trigonal CsMoTeO6 in P312, no. 149 was studied in PBEsol, where its elastic stiffness coefficient c33 equals 36.07 GPa, its elastic stiffness coefficient c44 equals 10.06 GPa, its Poisson's ratio from the Hill-averaged bulk and shear moduli equals 0.318, its v_L (polycrystal) equals 4.008 km/s, its transverse sound velocity v_t of the polycrystalline aggregate equals 2.072 km/s and its Debye temperature from elastic constants equals 263.4 K.

Within PBEsol, tetragonal Pd2Ni2AsP in P4mm, no. 99 is found to have an elastic stiffness coefficient c33 of 270.1 GPa, an elastic stiffness coefficient c44 of 13.03 GPa, a Poisson's ratio from the Hill-averaged bulk and shear moduli of 0.457, a v_L (polycrystal) of 4.668 km/s, a transverse sound velocity v_t of the polycrystalline aggregate of 1.314 km/s and a Debye temperature from elastic constants of 189.0 K.

tetragonal Zr3Ge2 in P4/mbm, no. 127 was studied in optB88-vdW, where its elastic stiffness coefficient c33 equals 183.6 GPa, its elastic stiffness coefficient c44 equals 84.78 GPa and its Poisson's ratio from the Hill-averaged bulk and shear moduli equals 0.244.

Within PBEsol, trigonal SrLaZn2Si2 in P-3m1, no. 164 is found to have an elastic stiffness coefficient c33 of 93.31 GPa, an elastic stiffness coefficient c44 of 43.57 GPa, a Poisson's ratio from the Hill-averaged bulk and shear moduli of 0.207, a v_L (polycrystal) of 5.084 km/s, a transverse sound velocity v_t of the polycrystalline aggregate of 3.090 km/s and a Debye temperature from elastic constants of 360.5 K.